Ca2Ru7O18 in P-1 / r2SCAN meta-GGA / elastic constant (C11): 230 GPa / elastic constant (C12): 79.3 GPa / elastic constant (C13): 88.8 GPa / elastic constant (C22): 233 GPa / elastic constant (C23): 90.8 GPa / elastic constant (C33): 183 GPa
Mg2CuAu3 in Cmmm / r2SCAN meta-GGA / colour CIELAB (L*): 91 / colour CIELAB (a*): -2 / colour CIELAB (b*): 4 / colour CIELAB (C*): 4
ordered SrMg0.5Zn1.5 in Imm2 / r2SCAN meta-GGA / states at the Fermi level per eV per atom of its element (Sr 4d): 1.03 / states at the Fermi level per eV per atom of its element (Zn 3d): 0.006
In2SnTe in I-42d / r²SCAN+rVV10 / hole mass (in the ab plane): 0.46 m_e / hole mass (along c): 0.50 m_e